Computed values

Q: What does HSE06 hybrid DFT give for V_O + 2 H near the a-HfO2/a-In2O3 interface (in the amorphous HfO2, 5.4 Å away from interface 1) (remark: one site in one model; shallow levels aren't counted; the passivant doesn't stay bonded at the defect; a nearby site is lower; a lower state of another sort isn't counted)?
A: The thermodynamically stable charge state for all Fermi levels in the gap of amorphous In2O3 is 4 e.